Simulation summary

According to r²SCAN, a (101)-oriented Y7LaO12 surface in I2_12_12_1, #24 (terminated by LaO2 over Y2O2 and, on the other side, terminated by O over YO, Y2O2, YO, O and Y) has a mean specific surface energy of 1.21 J m-2, an occupied surface-state energy relative to the VBM of 0.21 eV, an onset of empty surface states below the bulk CB edge of 0.77 eV and an azimuthally averaged mean surface stress (tensile > 0) of 0.6 N/m.